When a neutral Mn antisite on the Ga site in TaMnGa2 (space group P4/mmm, #123) (simulation box of 32 atoms) is calculated with r²SCAN, the electronic density of states near the Fermi level (within about 0.4 eV) is 0.486 states/eV per atom, the spin polarisation in the vicinity of the Fermi level is -11.42 % and the maximum local spin moment is 3.597 μ_B.

We ran HSE on titanium(IV) sulfide (space group I4/m, #87) and found that its theoretical largest eigenvalue gap in the neighborhood of the Fermi level is 1.004 eV and its theoretical highest occupied to lowest unoccupied eigenvalue gap is 1.004 eV. Measurements on TiS2 (1T, P-3m1) find a band gap of 0.17 eV.